With r²SCAN, we obtain for Be on Ga's site next to O on As's site in zinc-blende GaAs (F-43m) (in its lowest form at each charge) a P_min (q = 0), lowest principal value of the elastic dipole tensor P_ij (P > 0 for expansion) of -15.5 eV, a second-largest principal component of the elastic dipole tensor for charge state 0 (positive if the defect expands the lattice) of -15.5 eV and a largest eigenvalue of the defect force-dipole tensor at charge 0 (positive when the defect expands the lattice) of -2.9 eV.
With DD-r2SCAN, we obtain for the Ga_{Sn}–Ga_{Sn} center in rutile SnO2 (P4_2/mnm, no. 136) (ground-state structure at each charge state q) (remark: the pair may not be bound; not checked against measurements) a lowest of the three principal elastic dipole components, charge -2, Fermi level pinned to the VBM (positive = lattice dilation) of -16.1 eV, a second-largest principal value of the elastic dipole tensor P_ij at q = -2 with the Fermi level at the valence band edge (positive sign for expansion) of -9.2 eV and a highest elastic dipole principal value for the defect with charge -2, Fermi level at the top of the valence band (expansion positive) of -9.0 eV.
With DD-r2SCAN, we obtain for the Al_{Y}–Hf_{Y} center in bixbyite Y2O3 (ground-state structure at each charge state q) (remark: the supercell may bias an open shell's anisotropy; unreliable, as a carrier is only weakly bound; not checked against measurements) a P_min (q = 0), lowest principal value of the elastic dipole tensor P_ij (P > 0 for expansion) of -23.2 eV, a second-largest principal component of the elastic dipole tensor for charge state 0 (positive if the defect expands the lattice) of -10.0 eV and a largest eigenvalue of the defect force-dipole tensor at charge 0 (positive when the defect expands the lattice) of -7.6 eV.
With r²SCAN, we obtain for the Y_{Al}–V_{N} center in AlN (ground-state structure at each charge state q) (remark: not checked against measurements) a P_min (q = 0), lowest principal value of the elastic dipole tensor P_ij (P > 0 for expansion) of 9.4 eV, a second-largest principal component of the elastic dipole tensor for charge state 0 (positive if the defect expands the lattice) of 12.0 eV and a largest eigenvalue of the defect force-dipole tensor at charge 0 (positive when the defect expands the lattice) of 17.3 eV.
Calculations on Sn on C's site next to interstitial C in C (Fd-3m) (in its lowest form at each charge) with r²SCAN (remark: depends on the cell's size; the spin is unsure) yield a P_min (q = 0), lowest principal value of the elastic dipole tensor P_ij (P > 0 for expansion) of 55.6 eV, a second-largest principal component of the elastic dipole tensor for charge state 0 (positive if the defect expands the lattice) of 64.5 eV and a largest eigenvalue of the defect force-dipole tensor at charge 0 (positive when the defect expands the lattice) of 111.4 eV.
Calculations on the As_{Ge}–As_{Ge} center in argutite (GeO2) (ground-state structure at each charge state q) with DD-r2SCAN (remark: the pair may not be bound; not checked against measurements) yield a lowest of the three principal elastic dipole components, charge +2, Fermi level pinned to the VBM (positive = lattice dilation) of -4.5 eV, a second-largest principal value of the elastic dipole tensor P_ij at q = +2 with the Fermi level at the valence band edge (positive sign for expansion) of -1.7 eV and a highest elastic dipole principal value for the defect with charge +2, Fermi level at the top of the valence band (expansion positive) of -0.9 eV.
With r²SCAN, we obtain for the As_{B}–Be_{B} center in zinc-blende BAs (ground-state structure at each charge state q) (remark: not checked against measurements) a lowest of the three principal elastic dipole components, charge -1, Fermi level pinned to the VBM (positive = lattice dilation) of 15.5 eV, a second-largest principal value of the elastic dipole tensor P_ij at q = -1 with the Fermi level at the valence band edge (positive sign for expansion) of 22.8 eV and a highest elastic dipole principal value for the defect with charge -1, Fermi level at the top of the valence band (expansion positive) of 23.0 eV.
Calculations on the V_{Si}–H_{i} center in quartz (SiO2) (P3_221, no. 154) (ground-state structure at each charge state q) with HSEsol (remark: the supercell may bias an open shell's anisotropy; depends on the cell's size; not checked against measurements) yield a P_min (q = 0), lowest principal value of the elastic dipole tensor P_ij (P > 0 for expansion) of -22.1 eV, a second-largest principal component of the elastic dipole tensor for charge state 0 (positive if the defect expands the lattice) of 5.6 eV and a largest eigenvalue of the defect force-dipole tensor at charge 0 (positive when the defect expands the lattice) of 12.4 eV.
With r²SCAN, we obtain for the Fe_{Ga}–P_{N} center in GaN (ground-state structure at each charge state q) (remark: not checked against measurements) a P_min (q = 0), lowest principal value of the elastic dipole tensor P_ij (P > 0 for expansion) of 16.4 eV, a second-largest principal component of the elastic dipole tensor for charge state 0 (positive if the defect expands the lattice) of 18.4 eV and a largest eigenvalue of the defect force-dipole tensor at charge 0 (positive when the defect expands the lattice) of 18.4 eV.
Calculations on the As_{Si}–V_{Si} center in 4H-SiC (ground-state structure at each charge state q) with DD-r2SCAN (remark: not checked against measurements) yield a lowest of the three principal elastic dipole components, charge -3, Fermi level pinned to the VBM (positive = lattice dilation) of 7.1 eV, a second-largest principal value of the elastic dipole tensor P_ij at q = -3 with the Fermi level at the valence band edge (positive sign for expansion) of 7.9 eV and a highest elastic dipole principal value for the defect with charge -3, Fermi level at the top of the valence band (expansion positive) of 16.8 eV.
Calculations on the Y_{Zr}–V_{O} center in ordered Hf0.5Zr0.5O2 (Pc, no. 7) (ordered alloy, lowest-energy configuration for each charge state) with r²SCAN (remark: the supercell may bias an open shell's anisotropy; not checked against measurements) yield a lowest of the three principal elastic dipole components, charge +2, Fermi level pinned to the VBM (positive = lattice dilation) of 3.5 eV, a second-largest principal value of the elastic dipole tensor P_ij at q = +2 with the Fermi level at the valence band edge (positive sign for expansion) of 6.5 eV and a highest elastic dipole principal value for the defect with charge +2, Fermi level at the top of the valence band (expansion positive) of 11.7 eV.
With HSE, we obtain for the Ba_{Hf}–N_{O} center in m-HfO2 (ground-state structure at each charge state q) (remark: the supercell may bias an open shell's anisotropy; not checked against measurements) a lowest of the three principal elastic dipole components, charge +2, Fermi level pinned to the VBM (positive = lattice dilation) of 12.7 eV, a second-largest principal value of the elastic dipole tensor P_ij at q = +2 with the Fermi level at the valence band edge (positive sign for expansion) of 23.7 eV and a highest elastic dipole principal value for the defect with charge +2, Fermi level at the top of the valence band (expansion positive) of 30.4 eV.
Calculations on the Al_{Zn}–V_{Zn} center in sphalerite (ZnS) (ground-state structure at each charge state q) with HSE (remark: not checked against measurements) yield a lowest of the three principal elastic dipole components, charge -1, Fermi level pinned to the VBM (positive = lattice dilation) of -4.3 eV, a second-largest principal value of the elastic dipole tensor P_ij at q = -1 with the Fermi level at the valence band edge (positive sign for expansion) of -4.1 eV and a highest elastic dipole principal value for the defect with charge -1, Fermi level at the top of the valence band (expansion positive) of -3.5 eV.
Calculations on F on O's site next to Mg on Al's site in θ-Al2O3 (C2/m) (in its lowest form at each charge) with DD-r2SCAN (remark: the supercell may bias an open shell's anisotropy; not checked against measurements) yield a lowest of the three principal elastic dipole components, charge +1, Fermi level pinned to the VBM (positive = lattice dilation) of 5.2 eV, a second-largest principal value of the elastic dipole tensor P_ij at q = +1 with the Fermi level at the valence band edge (positive sign for expansion) of 11.2 eV and a highest elastic dipole principal value for the defect with charge +1, Fermi level at the top of the valence band (expansion positive) of 11.7 eV.
With r²SCAN, we obtain for the Sb_{Si}–C_{i} center in Si (ground-state structure at each charge state q) a lowest of the three principal elastic dipole components, charge -1, Fermi level pinned to the VBM (positive = lattice dilation) of 1.2 eV, a second-largest principal value of the elastic dipole tensor P_ij at q = -1 with the Fermi level at the valence band edge (positive sign for expansion) of 7.4 eV and a highest elastic dipole principal value for the defect with charge -1, Fermi level at the top of the valence band (expansion positive) of 21.1 eV.
Calculations on the Mg_{In}–Zn_{In} center in cubic In2O3 (ground-state structure at each charge state q) with HSE (remark: not checked against measurements) yield a P_min (q = 0), lowest principal value of the elastic dipole tensor P_ij (P > 0 for expansion) of -11.8 eV, a second-largest principal component of the elastic dipole tensor for charge state 0 (positive if the defect expands the lattice) of -7.2 eV and a largest eigenvalue of the defect force-dipole tensor at charge 0 (positive when the defect expands the lattice) of -3.5 eV.
With RPBE, we obtain for a defect pair of vanadium incorporated on the Ta sublattice and a Ta monovacancy in θ-TaN (at the lowest point of the migration energy curve) (remark: not checked against measurements) a lowest eigenvalue of the elastic dipole tensor (positive for lattice expansion) of -29.4 eV, an intermediate principal elastic dipole component (sign convention: positive = expansive) of -8.9 eV and an elastic dipole tensor, max. principal value (> 0 for expansion) of -6.1 eV.